First-principles data

## NbRh in P4/mmm, No. 123, Mo on the Nb site (Mo_Nb), on 1 of 16 sublattice sites
r²SCAN results
remark: doubtful
energy of substitution: 0.21 eV